Simulation summary

mBEEF predicts that a Bi substitutional on Ca in kutnohorite CaMnC2O6 (1 in 4) has a net μ_spin per cell of 21 μB and a maximum local spin moment of 4.607 μB.
HSE06+D3(BJ) gives a Bi substitutional on Te (site 2 of 3) in WMo3Se5Te3 in Pm, monoclinic (1 in 6) a computed largest eigenvalue gap in the neighborhood of the Fermi level of 0.667 eV and a computed energy separation between the highest filled and lowest empty states of 0.000 eV.